Calculated properties

r²SCAN+rVV10 predicts that the reaction O-H* + Ti(NMe2)4 → O-Ti(NMe2)3* + HNMe2 (Ti(NMe2)4 = tetrakis(dimethylamido)titanium) on disordered RuO2 layer on Ru(0001), with 3.8 OH per nm² (a model of ruthenium's native oxide) (A = 1.57 nm² per cell) (remark: a structure isn't fully relaxed; one patch of a glass that a learned potential made) has a Bader atomic charge of the H atom taking part in the reaction, at the transition state of 0.59 e, a Bader atomic charge of the Ti atom taking part in the reaction, at the transition state of 2.06 e and a Bader atomic charge of the N atom taking part in the reaction, at the transition state of -1.15 e.